DFT results

formula  symmetry  theory  result
Mg3Fe3(PO4)4  P1  HSE06 hybrid DFT  largest unsigned sphere-projected magnetic moment among iron sites 3.38 Bohr magnetons
CrSbO5  C2/c  HSE06 hybrid DFT  largest unsigned sphere-projected magnetic moment among chromium sites 0.78 Bohr magnetons
Ni(N2H5)2(SO4)2  P-1  HSE06 hybrid DFT  largest unsigned sphere-projected magnetic moment among nickel sites 1.73 Bohr magnetons
Na2Cu2TeO6  C2/m  HSE06 hybrid DFT  largest unsigned sphere-projected magnetic moment among copper sites 0.73 Bohr magnetons; largest unsigned sphere-projected magnetic moment among oxygen sites 0.10 Bohr magnetons